Calculated properties

cluster of 5 Ru atoms on freestanding single-layer MoS₂ with one S vacancy per 16 top-layer S sites, adsorbed without reacting with the surface; DFT-PBEsol (remark: the same calculation in r2SCAN+rVV10 missed its lab check); energy of the heaped or upright form less the flat-lying form -1.14 eV
amorphous In-Ga-Zn oxide (In:Ga:Zn = 2:3:1), Ga atom (bonded to 5 O at 1.88 to 2.03 Å), defect-free, quenched sample 1; HSE06 on r²SCAN geometries (remark: such values missed their lab check; a learned potential made the glass; the sign means little, as η is near 1); quadrupole coupling C_Q of ⁷¹Ga 11.3 MHz
surface step MoF₆* + Al* → MoF₅* + AlF* on the (110) face of molybdenum; RPBE//rev-vdW-DF2 (remark: this method puts whole depositions too far uphill; an adsorbed state has a lower form, perhaps behind a barrier); reaction energy (each species adsorbed separately) -2.57 eV
Al₂O₃(0001) (α phase, clean surface), ordered monolayer of the carboxylic acid C12H24O3 (R-COOH → RCOO* + H*, R = 11-hydroxyundecyl, H* on a surface anion), 1-molecule cell, 5.11 molecules/nm²; optB88-vdW on rev-vdW-DF2 geometries (remark: this kind of calculation missed its lab check; such changes were mostly too negative); change in work function on coating (the step in the vacuum level, with no band bending) -1.20 eV
NH₂NH(a) → NH₂(a) + NH(a) on the ruthenium (101̄5) surface; harmonic transition-state theory on r²SCAN+rVV10//rev-vdW-DF2 (remark: the same calculation in rev-vdW-DF2 missed its lab check on barriers); log10 of the forward rate constant in s⁻¹ (200 °C) 6.9; log10 of the forward rate constant in s⁻¹ (300 °C) 8.1; log10 of the forward rate constant in s⁻¹ (400 °C) 8.9; log10 of the backward rate constant in s⁻¹ (300 °C, per site at unit coverages) -10.9
amorphous Si₃N₄ with surface densities of 4.3 NH₂ and 4.3 NH per nm², reaction [C3H4F3S]* + MoO2Cl2 → Cl* + [C3H4F3S]MoO2Cl at a full inhibitor layer of CF3C2H4SH (bound by CF3C2H4SH + NH2* → C3H4SF3* + NH3; 3.4 per nm²), 1.16 nm² slab cell, gas phase at 10 Pa; transition-state theory on r²SCAN+rVV10 (remark: not checked against measurements; from a constrained structure, not a true saddle; its edge-sharing tetrahedra may be unusually reactive; one patch of a glass that a learned potential made; the slab has a lower form; the true top may be higher; with estimated vibrations); Arrhenius activation energy of the reaction from the adsorbed state (400 °C) 0.34 eV; log10 of the prefactor of the reaction from the adsorbed state in s⁻¹ (400 °C) 12.4; log10 of the rate constant of the reaction from the adsorbed state in s⁻¹ (400 °C) 9.8; log10 of the reverse rate constant in s⁻¹ (400 °C) 9.5; log10 of the reaction probability per collision (400 °C) -3.6
monoclinic ZrO₂ (P21/c), epitaxially strained to the (001) plane of the polar phase at -2% biaxial strain, in its own lowest-energy orientation; DFT (LDA) (remark: not checked against measurements); energy relative to the polar Pca21 film -28.9 meV per formula unit
β-SiC, point defect Niᵢ, neutral, defect concentration 1 × 10²⁰ cm⁻³; HSE06 (partly with r²SCAN force constants) + T-matrix and Boltzmann transport (remark: the same calculation in r2SCAN missed its lab check); mean phonon-defect scattering rate (2 THz) 0.51 ns⁻¹; mean phonon-defect scattering rate (3 THz) 4.8 ns⁻¹; mean phonon-defect scattering rate (4 THz) 55 ns⁻¹; mean phonon-defect scattering rate (6 THz) 130 ns⁻¹; mean phonon-defect scattering rate (8 THz) 59 ns⁻¹; mean phonon-defect scattering rate (12 THz) 47 ns⁻¹
the gas-phase reaction Hf(NH2)(NMe2)3 → Hf(NH2)(NMe2)2 + NMe2; a collision-limit estimate on ωB97M-V//PBE0-D3(BJ) (remark: not checked against measurements); log10 of an upper bound on the high-pressure rate constant in s⁻¹ (200 °C) -23.6; log10 of an upper bound on the high-pressure rate constant in s⁻¹ (300 °C) -16.1; log10 of an upper bound on the high-pressure rate constant in s⁻¹ (400 °C) -10.9
amorphous InGaO_x (In/Ga = 3/1), O atom (bonded to 4 In; 3.62 Å from the defect) at an O vacancy (charge +2; the missing O was bonded to 3 In and 1 Ga; nearest metals In at 2.2 Å, Ga at 2.3 Å, In at 2.3 Å, In at 2.8 Å and Ga at 3.1 Å); DFT-r2SCAN (remark: such values missed their lab check; a learned potential made the glass; the sign means little, as η is near 1); quadrupole coupling C_Q of ¹⁷O -2.25 MHz; field-gradient asymmetry η 0.90
B-Ta2O5 (C2/c), Sr on Ta's site; DD-RSH-CAM; distance from the Sr atom to its nearest neighbour, O (charge -3) 2.24 Å; displacement of the Sr atom from the lattice site (charge -3) 0.17 Å
α-cristobalite SiO2(101) with 4.9 single silanols per nm², reaction O-Zr(C5H5)(NMe2)2* + O3 → O-Zr(NMe2)2(C5H5O3)* (oxidant's insertion; following O-H* + ZrCp(NMe2)3 → O-Zr(C5H5)(NMe2)2* + HNMe2; the grafted Zr is bonded to one O of the surface), 1.63 nm² cell; transition-state theory on HSE06-D3(BJ)//r²SCAN+rVV10 (remark: not checked against measurements; an electron probably moves on adsorption; one determinant describes ozone poorly; the surface has already gained unpaired spins); log10 of the rate constant of crossing the barrier in s⁻¹ (from the adsorbed state, 100 °C) -1.2; log10 of the rate constant of crossing the barrier in s⁻¹ (from the adsorbed state, 200 °C) 1.5; log10 of the rate constant of crossing the barrier in s⁻¹ (from the adsorbed state, 300 °C) 3.2; log10 of the rate constant of crossing the barrier in s⁻¹ (from the adsorbed state, 400 °C) 4.5
Ge dangling bond (backed by three Ge) with added H near the interface of nitrided GeO2 on Ge(001), 0.9 angstroms inside the germanium from interface 2; DFT-r2SCAN (remark: one site in one model; shallow levels aren't counted; a lower structure may be missing); stable charge across the gap of Ge 0.00 e
SiCl₂CH₃/TiSi(210) adsorption system (Si-terminated surface, crystal axes chosen so that b < c < a); rev-vdW-DF2; net Bader charge on the adsorbate -0.68 e; work function change on adsorption (one adsorbate per 0.97 nm²) -0.03 eV; highest harmonic wavenumber of the adsorbate 3034 cm-1
ring-to-chain isomerization of adsorbed C6 on Al-terminated Al₃Ti(110), chain-C6: a chain of bare carbon atoms, ring-C6: a ring of bare carbon atoms; rev-vdW-DF2 (remark: this method missed its lab check; the surface itself rearranges); activation barrier from the adsorbed reactant 0.97 eV
individual molybdenum atom adsorbed on the (110) surface of tungsten under an equibiaxial compressive strain of 1.5%; RPBE (remark: not checked against measurements); hopping diffusion barrier in the easiest direction 0.763 eV
interstitially incorporated Ru in amorphous Ga₂O₃, cell average, taking the minimum-energy configuration from each cell; PBEsol on r²SCAN geometries (remark: not checked against measurements; a learned potential made the glass; charge or spin leaves the guest in some cells; this method may prefer other sites; an electronic state is unsure; a charge between them is left out, as it didn't stay on the guest; inside a band); transition level above valence band (+2/-1) 2.10 eV
sinoite (Si₂N₂O), point defect Cu_Si, charge +1, spin 2, about C1 symmetry, nucleus: Si with 1 O at 1.61 Å and 3 N at 1.71 to 1.74 Å, 3.15 Å from the atom with the most spin, mean of 2 alike; PBEsol on HSE06 geometries (remark: the isotropic part lacks core polarization); isotropic ²⁹Si hyperfine coupling a 4.95 MHz; axial ²⁹Si hyperfine coupling b (A∥ = a + 2b) -0.37 MHz
amorphous InGaO_x (In/Ga = 1/5), 13 non-hydroxyl O atoms (those within 4 Å of the defect) at interstitial H (charge -1; as a hydroxyl; nearest metals Ga at 2.4 Å, Ga at 2.7 Å, In at 2.7 Å, Ga at 2.9 Å and Ga at 3.6 Å); DFT-r2SCAN (remark: not checked against measurements; a learned potential made the glass; metals trap two of the electrons, and in HSE06 such forms are almost never as stable as charge +1; includes a lasting rearrangement of the glass; without the cell's charged background, about 0.2 eV higher per unit of positive charge); mean initial-state O 1s binding-energy shift (relative to the same atoms without the defect) -0.02 eV
cubic PtBiTe (P2₁3, no. 198), geometry optimized at the r²SCAN level; r²SCAN+SOC + Boltzmann transport with a constant relaxation time (remark: the same calculation in r2SCAN missed its lab check on Hall coefficients for a constant mean free path; without dispersion, so weakly bound layers or chains may lie too far apart; the mean Hall coefficient's sign depends on the scattering that is assumed); ordinary weak-field Hall coefficient at 295 K (negative if electron-like) -2.43 ×10⁻¹⁰ m³/C
H₃PO₄ + SiH(OH)(SiH₃)₂ → P(O)(OH)₂(OSiH(OH)(SiH₃)) + SiH₄ in water, 1 M undissociated species in pure water, implicit solvent only; ωB97M-V/SMD//B3LYP-D4 (remark: checked against only a few measurements); Gibbs energy of reaction at 25 °C -105.8 kJ/mol; electronic energy of reaction -111.6 kJ/mol
F-doped silicon oxide (SiOF) with 7 at.% F (amorphous Si₃₆F₈O₆₈ model), reaction Si-F + H2 → Si-H + HF of one molecule with one Si-F bond, scissile bond 1.59 Å, one site picked for a low-lying TS, Si reaction center bound to F (1.59 Å), O (1.61 Å), O (1.61 Å) and O (1.61 Å), departing F bound to 1 Si; r²SCAN on r²SCAN+rVV10 geometries (remark: barely checked against measurements; the glass is a bond-switching model; probably about 0.2 eV too low, to judge by coupled cluster on molecules); transition-state energy (relative to the free gas and the empty glass) 2.58 eV; activation barrier (from the molecule's lowest state beside the bond) 2.60 eV
a-In–Ga–Zn–O with cation ratio In:Ga:Zn = 5:1:6, In atom (bonded to 5 O at 2.03 to 2.20 Å), pristine, quenched model 3; HSE06 on r²SCAN geometries (remark: such values missed their lab check, which had only other elements; a learned potential made the glass; the sign means little, as η is near 1); quadrupole coupling C_Q of ¹¹⁵In 198 MHz
Mg-Ta co-doped wurtzite GaN with 8.33% Mg and 4.17% Ta on the cation sites, zero stress, single Ga₄₂Mg₄Ta₂N₄₈ SQS, monodomain state; DFT-HSE06 (remark: the same calculation in r2SCAN+rVV10 missed its lab check); piezoelectric constant d33 3.5 pm/V; piezoelectric constant d31 -1.6 pm/V; piezoelectric constant d15 -3.0 pm/V; piezoelectric constant d33,f of a clamped film (along c) 2.56 pm/V
monoclinic HfO2 (P21/c), Co on Hf's site, net spin 3 μB at charge +2 and 2 μB at charge +1, in a metastable form at charge +1; DFT-HSE06 (remark: the same atoms are lower as another defect; the spin is unsure; such values missed their lab check); effective phonon energy (charge +2, along the +2/+1 configuration coordinate) 23 meV; relaxation energy (charge +1, from the geometry of charge +2) 0.97 eV; Huang Rhys factor (charge +1, from the geometry of charge +2) 33; effective phonon energy (charge +1, along the +2/+1 configuration coordinate) 23 meV; emission width at 0 K (electron capture at charge +2) 0.45 eV
N_O in a-InGaZnO₄, oxygen site, original nearest neighbors: Ga 1.89 Å, Zn 1.95 Å, In 2.12 Å; DFT-HSE06 (remark: a learned potential made the glass; not checked against measurements, and a related check on crystals missed; one site in one model); reaction energy of filling the O vacancy (negative if favourable) (from ½N2, charge 0 when empty and -1 when filled, Fermi level at the conduction band minimum) -0.16 eV; reaction energy of filling the O vacancy (negative if favourable) (from ½N2, charge +2 when empty and -1 when filled, Fermi level at the conduction band minimum) -0.23 eV
N₂ on the TiN(111) surface passivated by 1 ML of oxygen in the next nitrogen lattice sites, a third of it O-H groups and the rest bare O, molecularly adsorbed at 1.08 per nm²; r²SCAN+rVV10 (remark: not checked against measurements; an idealized termination); adsorption energy (negative if bound) -0.19 eV
isolated neutral P–W diatomic system, lowest-energy state found, with respect to the isolated atoms; scalar-relativistic CCSD(T) (remark: not checked against measurements; lacks spin-orbit coupling, which matters here; less sure, as one determinant describes the pair poorly); interaction energy (1.1 Å apart) 76.93 eV
the aqueous conversion of [HfF2(OH)3(H2O)]⁻ (octahedral, singlet) to [HfF2(OH)3(H2O)2]⁻ (pentagonal bipyramidal, singlet), balanced by liquid water; PBE0-D3(BJ)/SMD//B3LYP-D4 with no outer waters (remark: not checked against measurements); standard Gibbs energy change at 25 °C 35.1 kJ/mol
gas-phase dissociative ionization e⁻ + GaHMeCl → GaHMe⁺ + Cl + 2 e⁻; PBE0-D3(BJ)//ωB97X-D3(BJ) (remark: not checked against measurements); thermochemical threshold energy at 0 K 11.03 eV
Mo/MoSi₂(112) (tetragonal, Si termination, F precoverage 12.1 nm⁻²), lateral cell area: 1.24 nm²; RPBE//rev-vdW-DF2 (remark: the same calculation in rev-vdW-DF2 missed its lab check on clean surfaces; the surface itself rearranges; an adsorbed atom has sunk below the surface; may include a further rebuilding of the surface); formation energy (against Mo(s)) 1.09 eV; change in adsorption energy from the clean surface (positive if weaker) 0.61 eV
Rh cluster with 5 atoms on Cu(100), adsorbed without reacting with the surface; RPBE (remark: the same calculation in r2SCAN+rVV10 missed its lab check); energy of the heaped or upright form less the flat-lying form 0.30 eV